At the HSE06 hybrid DFT level, orthorhombic Al$_3$InNPAs$_2$ (Amm2, orthorhombic) (remark: doubtful: it includes the strain energy of another functional's geometry) shows a formation energy referenced to the Amm2 phases of Al$_4$NPAs$_2$ and In$_4$NPAs$_2$ of 64.20 meV/atom.